Compound	Symmetry	System	Method	Remark	Result
amorphous form of InGaZnO4	-	Zn atom (neighbours O at 1.93, 2.02, 2.02 and 2.03 Å; nearest metal In at 2.94 Å; 2.39 Å from the defect) at an O vacancy (charge +2; the missing O was bonded to 2 Ga and 1 Zn; nearest metals Ga at 2.3 Å, Zn at 2.4 Å, Ga at 2.4 Å, Ga at 3.1 Å and In at 3.5 Å)	LAK ΔSCF on r²SCAN geometries	not checked against measurements; a learned potential made the glass; without the cell's charged background, about 0.2 eV higher per unit of positive charge	Zn 2p core-level shift (CLS) from the mean Zn binding energy in the pristine film 0.44 eV
zinc-blende phase of GaN in which beryllium substitution for 18.8% of the cations is compensated by vacancies on 6.25% of the nitrogen sublattice	-	zero external stress, random alloy modelled by one Ga39Be9N45 SQS	r²SCAN+rVV10	not checked against measurements	E − Ewz 45.7 meV per formula unit
Li_i in amorphous Si3N4	-	net charge +1, mean of the cells	r²SCAN+rVV10 on r²SCAN geometries	not checked against measurements; a learned potential made the glass; the guest binds to a flaw of the glass in some cells	barrier to diffuse 10 Å from its lowest-energy site 2.21 eV
Al-doped wurtzite ZnO with Al on 8.33% of cation sites and charge-compensating vacancies on 4.17% of cation sites	-	zero external stress, random alloy modelled by one Zn42Al4O48 SQS	DFT-LDA	not checked against measurements	static dielectric tensor component ε11 = ε22 at constant strain (3 ∥ c) 8.89; static dielectric tensor component ε33 at fixed strain 9.87
aqueous acid attack by H3O⁺ on cluster-modeled GeO2 (GeCl3-OGeH3) with hydrolytic Ge-O bond rupture	-	microsolvated by 3 extra waters, 1 mol/L etchant, associative route	LC-ωPBE-D3(BJ)/SMD//B3LYP-D4	this method missed its lab check	free energy of activation ΔG_act (25 °C, max. rise from reactants or any prior minimum) 71.3 kJ mol⁻¹; log10 of the reaction rate per bond in 1/s from the Eyring equation at 25 °C with 1 M etchant 0.3
e + Pd(OAc) → Pd+ + OAc- + e (ion-pair production, gas phase)	-	-	ωB97M-V//ωB97X-D3(BJ)	not checked against measurements	thermochemical threshold Eth(0 K) 7.86 eV
bare NiAl (110) substrate	-	intact adsorbed acetic acid, θ = 1.08 nm⁻²	r²SCAN on r²SCAN+rVV10 geometries	at best metastable, as a reacted form is lower	adsorbate-modified work function 3.61 eV
the reactant complex of the gas-phase protolysis MoO2Cl2 + (CH3)3CNH2 → MoO2((CH3)3CNH)Cl + HCl	-	singlet	ωB97X-D3(BJ)	-	r(H–Cl) for the bond made in the reaction 2.52 Å; Mayer bond order of the new H–Cl bond made by the reaction 0.00
gas-phase reaction [AlBr3]2 → 2 AlBr3	-	-	a collision-limit estimate on ωB97M-V//PBE0-D3(BJ)	not checked against measurements	log10 of an upper bound on the high-pressure rate constant in s⁻¹ at 200 °C 5.9; log10 of an upper bound on the high-pressure rate constant in s⁻¹ at 300 °C 8.2; log10 of an upper bound on the high-pressure rate constant in s⁻¹ at 400 °C 9.8
bimolecular gas-phase exchange IrF6 + SiH2Cl2 → IrClF5 + SiH2ClF	-	-	PBE0-D3(BJ)//ωB97X-D3(BJ)	not checked against measurements; DFT didn't confirm the whole path; strong spin-orbit coupling is left out	transition-state enthalpy at 298 K (relative to the separated reactants, quartet path, step 2 of 2) 98.0 kJ/mol
H-terminated Si(110) (one H per top-layer Si atom)	-	reaction Si-H* + SiH4 → Si-SiH3* + H2, 1.25 nm² supercell	optB88-vdW//r²SCAN+rVV10	r2SCAN+rVV10 missed its lab check on barriers; a lower path may exist	ΔE‡ (from the adsorbed state) 2.61 eV; transition-state energy referenced to the reactants at infinite separation 2.40 eV
monoclinic HfO2	P21/c	interstitial O, net spin 0 μB at charge +2 and 1 μB at charge +1	HISS	this method missed its lab check	double donor level (2+/+) above Ev 1.44 eV; double donor level (2+/+) below Ec 5.14 eV
a single Pt adatom on bare wurtzite ZnO(10-10)	-	unreacted with the surface	DFT (PBEsol)	the same calculation in r2SCAN+rVV10 missed its lab check; the program warned about an electronic state	binding energy relative to the free atom (positive = bound) 3.16 eV
tetragonal (P42/nmc) Hf0.5Zr0.5O2 with Y on 6.25% of the cation sites and compensating vacancies on 1.56% of the O sites	-	clamped to the polar phase's (111) plane at -2% biaxial strain, in its own lowest orientation, one quasi-random Hf15Zr15Y2O63 cell	HSE06 on r²SCAN+rVV10 geometries	not checked against measurements; the tetragonal cell is distorted, and is tetragonal only on average	ΔE_HOMO relative to the polar Pca2_1 film, aligned at the anions -0.10 eV; conduction band minimum relative to that of the polar Pca21 film (aligned at the anions) 0.84 eV
extra sodium atom in porous organosilicate glass (SiCOH) with a 2:3 methyl-to-Si ratio	-	charge state 0, averaged over the lowest-energy site in each cell	r2SCAN meta-GGA	this method missed its lab check; the glass is a bond-switching model	dNN of Na 2.51 Å
tetragonal tungsten monoboride	-	r2SCAN lattice parameters and atomic positions	LAK + Boltzmann transport with a constant mean free path	not checked against measurements	transverse orbital magnetoresistance ratio averaged over three axes for field times mean free path of 100 T nm 1.1 %; transverse orbital magnetoresistance ratio averaged over three axes for field times mean free path of 1000 T nm 36 %; three-axis-averaged longitudinal orbital magnetoresistance at Bλ = 100 T·nm 0.63 %; three-axis-averaged longitudinal orbital magnetoresistance at Bλ = 1000 T·nm 20 %
reaction MoO2Br2(g) + 10 SiH3Cl(g) → MoSi2(s) + SiBr2(g) + 5 SiCl2(g) + 2 SiO(g) + 15 H2(g)	-	-	RPBE//rev-vdW-DF2	this method missed its lab check, putting depositions too far uphill	ΔE_rxn (electronic) 8.47 eV; free energy change of the reaction at 200 °C, 1 bar of each gas 0.70 eV; free energy change of the reaction at 300 °C, 1 bar of each gas -0.74 eV; free energy change of the reaction at 400 °C, 1 bar of each gas -2.20 eV
[Cu(NO3)(OH)(H2O)3] dissolved in water	-	square pyramidal, doublet, ligand bound by 1 O; ligand, in any protonation state: nitrate	ωB97M-V/SMD//B3LYP-D4 with no outer waters	-	Cu–O(ligand) Wiberg bond index 0.18; Wiberg index W_Cu–OH 0.35; lowest Cu–OH2 Wiberg bond index 0.07; Cu–H₂O Wiberg bond order (highest value) 0.15
gaseous (benzene)(1,3-cyclohexadiene)ruthenium (Ru(C6H6)(chd))	-	Ru atom (bonded to 10 C), isolated gas-phase molecule	r²SCAN ΔSCF on r²SCAN+rVV10 geometries	its lab check passed, but lacked some of these elements; its calibration, in a metal, may not carry over; less sure for a transition metal in a compound	binding energy Eb of the ruthenium 3d5/2 level with respect to the vacuum level on a scale anchored to one measured peak 285.35 eV
bulk InP (F-43m) in which S substitutes for 6.25% of the P (N_S = 1.2×10²¹ cm⁻³)	-	neutral dopant repeated periodically, cell clamped at the dopant-free r2SCAN+rVV10 lattice, SO coupling ignored	HSE06 on r²SCAN geometries	not checked against measurements	rigid-band EF − E_CBM of the pure host at equal electron concentration 1.088 eV; DOS(EF) of the pristine host under equivalent rigid-band electron doping 7.3e+21 per eV per cm³
MgO	Fm-3m	recoiling Mg atom, bonded to 6 O, 184-atom cell at 0 K, kicked along [0.39 -0.47 -1], 32° from pointing at a bonded neighbour, on a line that passes 1.1 Å from the O atom 1.8 Å ahead	r²SCAN molecular dynamics	this method missed its lab check in oxides; from the kinematics of one head-on collision with a free atom	minimum incident Xe ion energy to transfer the threshold displacement energy (any surviving defect) 112 eV; electron beam energy threshold for any lasting displacement damage 453 keV
O adatom on Mo(110) precovered with 5.3 Cl atoms per nm²	-	surface cell area 1.12 nm²	rev-vdW-DF2	this method missed its lab check on clean surfaces	formation energy relative to H2O(g) and H2(g) -1.44 eV; change in E_ads with respect to the pristine surface (positive = less strongly bound) 0.38 eV
gas-phase reaction Mo(OtBu)5 → Mo(OtBu)4 + OtBu	-	-	PBE0-D3(BJ)	not checked against measurements; a ground state's spin is unsure	BDE at 298 K 264.2 kJ mol⁻¹; ΔS of reaction at T = 298 K and p = 1 bar 207 J/(mol K)
hydroxylated bixbyite In2O3(111), with 3.4 bridging OH per nm², after replacing 0.6 OH per nm² by Cl	-	1.78 nm² cell	r²SCAN+rVV10	from a provisional projection	mean ICOHP in the starting surface of the indium–oxygen back bonds that remain intact, surface In subsequently bonded to 1 added Cl -3.42 eV; mean ICOHP of the intact In–O back bonds after modification, for surface In bonded to 1 added Cl -3.51 eV